Calculated properties

formula, case, method, remark, result
a-SiO₂ with a surface OH coverage of 4.1 per nm², "bis(ethylcyclopentadienyl)ruthenium adsorbed on a full inhibitor layer of (diethylamino)trimethylsilane (bound by SiMe3(NEt2) + H* → SiC3H9* + C4H11N; 2.8 per nm²), 1.45 nm² cell", r2SCAN+rVV10, not checked against measurements; one patch of a glass that a learned potential made; the slab has a lower form, E_ads of the molecule (negative = bound) -0.61 eV
Pca2₁ HfO₂ with 6.25% Ce on the cation sites, "(001) film at -2% biaxial strain, one quasi-random Hf30Ce2O64 cell, uniform polarization reversal with oxygen crossing the cation planes, through Pbcm", DFT-LDA, the same calculation in r2SCAN+rVV10 missed its lab check; real films switch at far lower fields, "Ec,int from the path's maximum slope, forward direction 21.5 MV/cm; homogeneous-switching coercive field from the path's steepest slope, backward 21.4 MV/cm"
4H-silicon carbide, "Fe_Si, 4H polytype, hexagonal (h) Si site, charge -1, 5 unpaired electrons", r2SCAN + T-matrix, not checked against measurements; the defect's scattering is probably a little low; a weak resonance can come from the cell's size; leaves out scattering by the defect's spin or reorientation, phonon frequency at the scattering resonance 6.2 THz
bare (110) face of tungsten, "reaction Hf(NMe2)4 → C8H23HfN4* + H* (by C-H scission; Hf(NMe2)4 = tetrakis(dimethylamido)hafnium) at a full inhibitor layer of 1,3-dimethylimidazol-2-ylidene (bound by IMe → C5H7N2* + ½ H2; 3.4 per nm²), less one molecule per cell,, 1.48 nm² cell", optB88-vdW//r2SCAN+rVV10, not checked against measurements, "saddle-point energy relative to the isolated reactants -0.38 eV; activation energy from the adsorbed state 0.79 eV; shift of the transition-state energy by the inhibitor, inhibited less uninhibited surface, each at its best site 2.54 eV; adsorbed-product state energy with respect to the isolated reactants -1.21 eV"